tetragonal HfZr2SiO8 [I-4], neutral O monovacancy (4-fold site), 24-atom cell, μi = μi(pure element) by LDA (remark: doubtful: it includes the strain energy of another functional's geometry) => defect formation energy 6.43 eV
K2S [Fm-3m], neutral Li interstitial, 24-atom cell, K-rich by WC (remark: doubtful: it includes the strain energy of another functional's geometry) => defect formation energy 1.37 eV
trigonal ZrSiC2 [P3m1], neutral C monovacancy (next to 4 Zr), 32-atom cell, μi = μi(pure element) by r²SCAN => defect formation energy 1.81 eV
trigonal Al2AsSb [P3m1], neutral Sb monovacancy, 36-atom cell, μi = μi(pure element) by r2SCAN+D4 (remark: doubtful: it includes the strain energy of another functional's geometry) => defect formation energy 3.58 eV
hexagonal ZrSSe [P-6m2], neutral Se monovacancy, 24-atom cell, μi = μi(pure element) by PBE+D3(BJ) => defect formation energy 2.15 eV
tetragonal Cu2ZnSiSe4 [I-4], neutral Cu antisite on the Si site, 32-atom cell, μi = μi(pure element) by GGA-PBEsol => defect formation energy 1.23 eV
trigonal Ga3AlP2As2 [P3m1], neutral Al self-interstitial, 32-atom cell, μi = μi(pure element) by r²SCAN (remark: doubtful: it includes the strain energy of another functional's geometry) => defect formation energy 2.79 eV
Sc3In2N5 [C2/m], neutral N vacancy (next to 3 In and 3 Sc), 30-atom cell, from the pure elements by GGA-PBEsol => defect formation energy 2.33 eV